DFT results

compound	case	theory	remark	result
Hf0.5Zr0.5O2 in the polar orthorhombic phase (space group Pca2_1, No. 29) with uncompensated V_O on 1.56% of O sites	(111) film, biaxial strain ε = -2%, one quasi-random cation arrangement in a Hf16Zr16O63 cell	r2SCAN	not checked against measurements	calculated band gap (counting any defect levels) 1.70 eV
tetragonal (P42/nmc) HfO2 with Zr on 50% of the cation sites, with the dopants filling adjacent cation planes in turn, normal to the polar phase's c axis	stress-free, Hf16Zr16O64 cell	r2SCAN	-	calculated band gap (counting any defect levels) 4.83 eV
Cr-doped wurtzite AlN with Cr on 25% of cation sites	zero stress, one Al36Cr12N48 special quasirandom structure (SQS)	PBEsol	the same calculation in HSE06 missed its lab check; a structure has almost no gap, so the k-mesh may be too coarse	calculated band gap (counting any defect levels) 0.00 eV
monoclinic (P21/c) Hf0.5Zr0.5O2 with La on 12.5% of the cation sites and compensating vacancies on 3.12% of the O sites	clamped to the polar phase's (001) plane at -2% biaxial strain, in its own lowest orientation, one quasi-random Hf14Zr14La4O62 cell	LDA	not checked against measurements	calculated band gap (counting any defect levels) 3.65 eV
Gd-doped wurtzite AlN with Gd on 33.3% of cation sites	(0001) film, biaxial strain ε = 0%, one quasi-random cation arrangement in an Al32Gd16N48 cell	r2SCAN+rVV10	the same calculation in HSE06 missed its lab check; 4f levels left out	calculated band gap (counting any defect levels) 2.95 eV
alpha-PtI4	-	RPBE//rev-vdW-DF2	on a k-mesh that can miss the band edges	calculated band gap 0.76 eV
antipolar Pbca phase of HfO2 with 12.5% of the cations replaced by Y, another 6.25% by Si and 3.12% of the O atoms removed for charge compensation	zero stress, one Hf26Y4Si2O62 special quasirandom structure (SQS)	PBEsol	not checked against measurements	calculated band gap (counting any defect levels) 3.95 eV
zinc-blende-type AlN alloyed with Mg and V at cation fractions of 16.7% and 8.33%, respectively	zero stress, one Al36Mg8V4N48 special quasirandom structure (SQS)	PBEsol	the same calculation in HSE06 missed its lab check; a structure has almost no gap, so the k-mesh may be too coarse	calculated band gap (counting any defect levels) 0.07 eV
zinc blende GaN with As on 8.33% of the anion sites	Ga48N44As4 supercell, zero stress	r2SCAN+rVV10	the same calculation in HSE06 missed its lab check	calculated band gap (counting any defect levels) 1.21 eV
aluminum-doped ZrO2 in the polar Pca2_1 phase, Al on 6.25% of cation sites with compensating V_O on 1.56% of O sites	(001)-oriented film at -1% epitaxial strain, biaxial, one Zr30Al2O63 special quasirandom structure, uniform switching through the t-phase	HSE06 on r2SCAN+rVV10 geometries	-	calculated band gap (at the transition state) 5.09 eV
Cr-doped wurtzite AlN with Cr on 16.7% of cation sites	zero stress, one Al40Cr8N48 special quasirandom structure (SQS)	HSE06 on r2SCAN+rVV10 geometries	this method missed its lab check	calculated band gap (counting any defect levels) 1.49 eV
NaCl-type MgO with 1 Be substituted for Mg per 16 formula units	film of Cm symmetry, (001) orientation, epitaxially clamped to NbN	DD-PBE0 on r2SCAN+rVV10 geometries	not checked against measurements	calculated band gap 7.05 eV